We ran r2SCAN meta-GGA on GaRh2Sc3 (P4/mmm) and found that its interband ε_2 at 3 eV is 10 and its interband ε_2 at 5 eV is 12.
When SnSr5Si2 (I4/mcm) is calculated with r2SCAN meta-GGA, the interband ε_2 at 0.5 eV is 2.4, the interband ε_2 at 0.75 eV is 6.3, the interband ε_2 at 1 eV is 6.7, the interband ε_2 at 1.25 eV is 7.4, the interband ε_2 at 1.5 eV is 11 and the interband ε_2 at 2 eV is 16.
We ran r2SCAN meta-GGA on AlZnCu2Se4 (I-42m) and found that its interband ε_2 at 0.5 eV is 13, its interband ε_2 at 0.75 eV is 5.9, its interband ε_2 at 1 eV is 3.1, its interband ε_2 at 1.25 eV is 0.95, its interband ε_2 at 1.5 eV is 0.32 and its interband ε_2 at 2 eV is 1.1.
We ran r2SCAN meta-GGA on BaAuSn2Ge (I4mm) and found that its interband ε_2 at 0.5 eV is 34, its interband ε_2 at 0.75 eV is 26, its interband ε_2 at 1 eV is 28, its interband ε_2 at 1.25 eV is 27, its interband ε_2 at 1.5 eV is 29 and its interband ε_2 at 2 eV is 25.
We ran r2SCAN meta-GGA on AlMn4GeC2 (P-6m2) and found that its interband ε_2 at 0.5 eV is 37, its interband ε_2 at 0.75 eV is 30, its interband ε_2 at 1 eV is 34, its interband ε_2 at 1.25 eV is 21, its interband ε_2 at 1.5 eV is 21 and its interband ε_2 at 2 eV is 28.
When BaZn2AlSi (Imm2) is calculated with r2SCAN meta-GGA, the interband ε_2 at 0.5 eV is 43, the interband ε_2 at 0.75 eV is 30, the interband ε_2 at 1 eV is 15, the interband ε_2 at 1.25 eV is 16, the interband ε_2 at 1.5 eV is 16 and the interband ε_2 at 2 eV is 21.
When InZn2La3 (Cmmm) is calculated with r2SCAN meta-GGA, the interband ε_2 at 3 eV is 9.1 and the interband ε_2 at 5 eV is 6.0.
When Sn2In2Ag3 (C2/m) is calculated with r2SCAN meta-GGA, the interband ε_2 at 3 eV is 11 and the interband ε_2 at 5 eV is 2.7.